Task: estimate the r2SCAN result for Ba2CaMgC4O12 (Pm).
Answer: mean distance from the Mg site to its 7 nearest neighbours 2.300 Å